Computed values

Q: What does DFT-HSE06 give for PbMg4Ba4Ge3 [I4mm]?
A: The calculated energy band gap is 0.00 eV.